First-principles data

| formula | system | functional | remark | Bader charge of the reacting Ru atom at the transition state [e] | Bader charge of the reacting C atom at the transition state [e] | Bader charge of the reacting H atom at the transition state [e] |
|---|---|---|---|---|---|---|
| Ru (0001), bare | reaction HBpin → C6H12BO2* + H* (by C-H scission; HBpin = pinacolborane), cell footprint 1.01 nm² | r2SCAN+rVV10 | other bonds change too | 0.07 | -0.17 | -0.03 |